DFT results

Within HSE06 hybrid DFT, a Pt-for-Ga substitution (Pt_Ga) in wurtzite GaN (charge +1, spin 1, about Cs symmetry, nucleus: Ga with 4 N at 1.93 to 1.99 Å, 3.24 Å from the atom with the most spin, mean of 2 alike) (remark: the ground state is unsure; the isotropic part lacks core polarization) is found to have an isotropic ⁶⁹Ga hyperfine coupling a of 11.8 MHz and an axial ⁶⁹Ga hyperfine coupling b (A∥ = a + 2b) of 1.95 MHz.
Te on P's site next to a vacancy of P in zinc-blende GaP (F-43m) (charge +1, spin 1/2, about C1 symmetry, nucleus: Ga with 2 P at 2.41 to 2.43 Å, 1 Ga at 2.70 Å and 1 Te at 2.89 Å, 3.46 Å from the atom with the most spin) was studied in HSE06 hybrid DFT (remark: this charge is never the stable one; the isotropic part lacks core polarization), where its isotropic ⁶⁹Ga hyperfine coupling a equals 169 MHz and its axial ⁶⁹Ga hyperfine coupling b (A∥ = a + 2b) equals 18.4 MHz.